DFT results

formula  space group  case  theory  remark  result
cubic BAs  F-43m  interstitial B  DFT-HSE06  further charges may be stable  E(+/0) - E_VBM 1.08 eV; E_CBM - E(+/0) 0.75 eV; E(0/−) - E_VBM 1.20 eV; E_CBM - E(0/−) 0.63 eV
KSb  P2_1/c  Sb-site Ge (Ge_{Sb}), site 4e at 0.32 0.6 0.29  DD-RSH-CAM  -  E(+/0) - E_VBM 0.41 eV; E(0/−) - E_VBM 0.99 eV; E_CBM - E(0/−) 0.49 eV
stannite Cu2ZnSnSe4  -  Sn-site Sb (Sb_{Sn})  DFT-HSE06  -  E(+/0) - E_VBM 0.40 eV; E_CBM - E(+/0) 0.21 eV
Ca2BiF  P2_1/c  Bi-site Sn (Sn_{Bi})  DFT-HSE06  further charges may be stable  E(+/0) - E_VBM 0.02 eV; E_CBM - E(+/0) 1.54 eV; E(0/−) - E_VBM 0.32 eV; E_CBM - E(0/−) 1.24 eV
K6Si2O7  P2_1/c  O-site C (C_{O}), site 2a at 0 0 0  r²SCAN with HSE06 band edges  -  E(2+/+) - E_VBM 0.71 eV
tetragonal BiOCl  -  vacant Bi site (Va_{Bi})  DFT-HSE06  further charges may be stable  E(3+/+) - E_VBM 0.20 eV; E_CBM - E(3+/+) 3.38 eV
Ca2Ge  Pnma  vacant Ge site (Va_{Ge})  DFT-HSE06  further charges may be stable  E(2+/+) - E_VBM 0.46 eV; E_CBM - E(2+/+) 0.28 eV; E(+/0) - E_VBM 0.69 eV; E_CBM - E(+/0) 0.05 eV
SnO glass (atomic ratio Sn:O = 33.3:66.7)  -  Ag interstitial (Ag_{i}), mean over sites  DFT-r2SCAN  the same calculation in HSE06 failed its lab check; a learned potential made the glass  E(3+/2+) - E_VBM 0.37 eV; E(3+/+) - E_VBM 0.44 eV
o-HfO2  Pca2_1  O-site Se (Se_{O}), site 4a at 0.13 0.43 0.36  r²SCAN with HSE06 band edges  further charges may be stable  E(4+/2+) - E_VBM 1.34 eV; E(2+/0) - E_VBM 2.00 eV
IrAs3  Im-3  vacant As site (Va_{As})  DFT-HSE06  further charges may be stable  E(−/2−) - E_VBM 0.23 eV; E_CBM - E(−/2−) 0.52 eV; E(2−/3−) - E_VBM 0.50 eV; E_CBM - E(2−/3−) 0.26 eV
tetragonal zircon BiVO4  I41/amd  interstitial V  DD-RSH-CAM  further charges may be stable  E(5+/4+) - E_VBM 0.84 eV; E_CBM - E(3+/+) 1.89 eV
GaAl2P3  Cc  Al interstitial (Al_{i})  r²SCAN with HSE06 band edges  further charges may be stable  E(3+/+) - E_VBM 0.78 eV; E_CBM - E(3+/+) 1.51 eV
Ba3AlF9  Pnma  Ti on Al's site  r²SCAN with HSE06 band edges  -  E(+/0) - E_VBM 4.94 eV; E_CBM - E(+/0) 4.01 eV; E(0/−) - E_VBM 6.93 eV; E_CBM - E(0/−) 2.02 eV; E(−/2−) - E_VBM 8.01 eV; E_CBM - E(−/2−) 0.94 eV
α-quartz GeO2  P3_121  Y–Y defect pair (Y_{Ge}–Y_{Ge})  DFT-HSE06  Y_Ge–Y_Ge(-2) is lower with its parts further apart; Y_Ge–Y_Ge(-2) may not be converged  E(0/2−) - E_VBM 3.27 eV; E_CBM - E(0/2−) 2.28 eV
Ag2BeGeSe4  I-4  Se-site F (F_{Se})  DFT-HSE06  -  E(+/0) - E_VBM 0.57 eV; E_CBM - E(+/0) 1.13 eV; E(0/−) - E_VBM 0.86 eV; E_CBM - E(0/−) 0.84 eV
Be2GeSiAs4  I-4  H interstitial (H_{i})  DFT-HSE06  -  E(+/−) - E_VBM 0.77 eV; E_CBM - E(+/−) 0.49 eV
TeO3  R-3c  C on O's site  r²SCAN with HSE06 band edges  -  E(2+/0) - E_VBM 2.60 eV; E_CBM - E(2+/0) 0.33 eV
AlMgO glass (atomic ratio Al:Mg:O = 28.6:14.3:57.1)  -  Ag interstitial (Ag_{i}), mean over sites  DFT-r2SCAN  the same calculation in HSE06 failed its lab check; a learned potential made the glass  E(3+/2+) - E_VBM -0.63 eV; E(3+/+) - E_VBM -0.46 eV
zinc-blende GeSi  F-43m  F interstitial (F_{i})  DD-RSH-CAM  -  E(+/−) - E_VBM 0.34 eV; E_CBM - E(+/−) 0.67 eV
TbSF  P4/nmm  S-site N (N_{S})  DFT-HSE06  4f levels left out  E(2+/+) - E_VBM 0.59 eV; E_CBM - E(2+/+) 1.59 eV; E(+/−) - E_VBM 0.89 eV; E_CBM - E(+/−) 1.29 eV
In3GaP4  P-43m  In interstitial (In_{i})  DFT-HSE06  -  E(3+/2+) - E_VBM 0.41 eV; E_CBM - E(3+/2+) 1.16 eV; E(2+/+) - E_VBM 0.68 eV; E_CBM - E(2+/+) 0.89 eV
Ga4SbAs3  P-43m  antisite Sb on the Ga sublattice (Sb_{Ga})  DFT-HSE06  further charges may be stable  E(2+/+) - E_VBM 0.50 eV; E_CBM - E(2+/+) 0.36 eV; E(+/0) - E_VBM 0.72 eV; E_CBM - E(+/0) 0.14 eV
W2SeS3  Pm  vacant Se site (Va_{Se})  DFT-HSE06  -  E(0/−) - E_VBM 1.04 eV; E_CBM - E(0/−) 0.50 eV
TeSe  P1  Se vacancy, site 1a at 0.5 0.23 0.68  DFT-HSE06  further charges may be stable  E(0/−) - E_VBM 0.44 eV; E_CBM - E(0/−) 0.58 eV; E(−/2−) - E_VBM 0.65 eV; E_CBM - E(−/2−) 0.37 eV
ZnGa3ON3  P1  Gd on Zn's site, site 1a at 0.66 0.84 0.75  r²SCAN with HSE06 band edges  further charges may be stable; 4f levels left out  E(+/0) - E_VBM 2.58 eV; E_CBM - E(+/0) 0.03 eV
InSiSe3  C2/m  vacant Se site (Va_{Se}), site 4i at 0.31 0 0.39  DFT-HSE06  further charges may be stable; From another starting structure this defect rearranged the whole cell, so a lower form exists, its energies are upper limits, and its levels may be wrong  E(2+/+) - E_VBM 0.08 eV; E_CBM - E(2+/+) 1.17 eV; E(+/0) - E_VBM 0.23 eV; E_CBM - E(+/0) 1.02 eV
ScGa7N8  Cm  antisite Ga on the N sublattice (Ga_{N}), site 2a at 0.69 0 0.0  r²SCAN with HSE06 band edges  further charges may be stable  E(4+/2+) - E_VBM 1.22 eV; E_CBM - E(4+/2+) 2.17 eV; E(2+/+) - E_VBM 1.77 eV; E_CBM - E(2+/+) 1.62 eV
ScF3  Pm-3m  F-site O (O_{F})  r²SCAN with HSE06 band edges  -  E(2+/+) - E_VBM 1.12 eV
Hf3TiO8  I-42m  antisite Hf on the Ti sublattice (Hf_{Ti})  r²SCAN with HSE06 band edges  further charges may be stable  E(2+/0) - E_VBM 0.69 eV; E_CBM - E(2+/0) 4.47 eV
FeOCl-type TiNBr  -  Ti-site Al (Al_{Ti})  r²SCAN+rVV10 with HSE06 band edges  -  E(3+/−) - E_VBM 0.45 eV; E_CBM - E(3+/−) 1.15 eV
SnGeS3  P2_1/c  vacant Sn site (Va_{Sn})  DFT-HSE06  further charges may be stable  E(2+/0) - E_VBM 0.24 eV; E(0/2−) - E_VBM 0.51 eV
HfTiO4  P-1  Hf-site Al (Al_{Hf})  r²SCAN with HSE06 band edges  -  E(3+/2+) - E_VBM 0.07 eV